Computed values

formula & symmetry & system & theory & remark & result & measured \\
\hline
NaLiBa$_2$Ca$_4$N$_2$ & No. 38 & - & PBEsol & - & mass density 2.523 g/cc; mean nearest-neighbour (NN) spacing 2.707 Å; cell length a 6.376 Å; unit cell dimension b 7.352 Å; cell parameter along the c axis 13.84 Å; mean separation ⟨d⟩ between barium and its 2 closest neighbors 2.791 Å & - \\
GeSi$_3$ & No. 115 & - & PBEsol & - & calculated maximum gap around the Fermi energy 0.250 eV; calculated highest occupied to lowest unoccupied eigenvalue gap 0.250 eV & - \\
SrAg$_4$AsSb & No. 160 & - & r2SCAN & - & cell length a 4.662 Å; cell parameter along the c axis 24.89 Å & - \\
SiGe & P21/m & Bi substituting for Ge (next to 3 Ge and 1 Si), under -1.2% of biaxial strain in the (001) plane ({110} on the underlying cubic axes), 1 in 16 & PBE & - & cell length a 5.532 Å; unit cell dimension b 3.925 Å; cell parameter along the c axis 8.116 Å; ⟨d$_{NN}$⟩ (dopant site, 4-fold coordination) 2.698 Å; volume change per atom 1.662 % & - \\
(11$\bar{2}$0) WC-type molybdenum phosphide surface & - & 8.0-Å-thick slab & PBE & - & E$_{vac}$ − E$_F$ 4.51 eV & - \\
CdSnO$_3$ (cadmium metastannate) & - & (0001)-oriented film, ~15 Å thick, indexed on the ordered crystal's axes, outermost Cd replaced by Mg & HSE06@PBE & - & calculated direct band gap 3.304 eV & - \\
(11$\bar{2}$0) Li$_2$NbBiO$_6$ surface & No. 148 & 10.5-Å-thick slab & r2SCAN & - & E$_{vac}$ − E$_{VBM}$ 7.45 eV & - \\
SiSe$_2$ (silicon diselenide) & No. 122 & (110) surface, 8.5-Å-thick slab & HSE06@PBE & - & calculated direct band gap 2.828 eV & - \\
Ga$_3$AlO$_6$ & No. 146 & Ge at the Al position, 1 in every 4 substituted & PET-OMat-S (machine-learned potential) & - & substitution energy E$_{sub}$ 4.67 eV & - \\
Cd2SeTe & P3m1 & (11-20) surface, 6.7 Å film & PET-OMat-S (machine-learned potential) & - & γ$_{surf}$ 0.19 J/m2 & - \\
NaZnSb (sodium zinc antimonide) & No. 129 & (100) surface, 6.6-Å-thick slab & PBEsol & - & mean density of states in a window of roughly ±0.2 eV centred on E$_F$ 0.135 states/eV per atom & - \\
(110) SC16 gallium arsenide surface & - & 12.2-Å-thick slab & LDA & - & γ$_{surf}$ 0.84 J/m2 & GaAs (F-43m): surface energy 0.73 J/m² (single crystal, (110) face, indentation bend fracture) \\
(010) Mn$_2$CoNiP$_2$ surface & No. 11 & 6.8-Å-thick slab & revPBE & doubtful: it includes the strain energy of another functional's geometry & γ$_{surf}$ 1.82 J/m2 & - \\
(101) LaRu$_2$P$_2$ surface & No. 139 & 3.8-Å-thick slab & r2SCAN+rVV10 & doubtful: it includes the strain energy of another functional's geometry & γ$_{surf}$ 1.87 J/m2 & - \\
(11$\bar{2}$0) InGaPAs surface & No. 156 & 8.1-Å-thick slab & PBE & - & electron affinity (EA) 3.74 eV & - \\
Co$_3$S$_4$ (tricobalt tetrasulfide) & No. 141 & Al at the Co position (6-fold site), 1 in every 12 substituted & PBEsol & doubtful & mean density of states in a window of roughly ±0.4 eV centred on E$_F$ 0.650 states/eV per atom & - \\